DFT results

1. C3H4LiN7O (P-1), electron transport: HSE06 + spin-orbit coupling Seebeck coefficient at 300 K (doping 1e+18 per cm³) -569 μV/K, Seebeck coefficient at 300 K (doping 1e+19 per cm³) -372 μV/K, Seebeck coefficient at 300 K (doping 1e+20 per cm³) -185 μV/K, Seebeck coefficient at 300 K (doping 1e+21 per cm³) -40 μV/K